{"formula": "amorphous In-Zn-O with In:Zn = 1:1", "case": "O atom (bonded to 2 In and 2 Zn at 2.00 to 2.25 Å), pristine, quenched model 4", "xc": "HSE06 on r²SCAN geometries", "remark": "such values missed their lab check; a learned potential made the glass", "quadrupole coupling C_Q of ¹⁷O [MHz]": -1.18}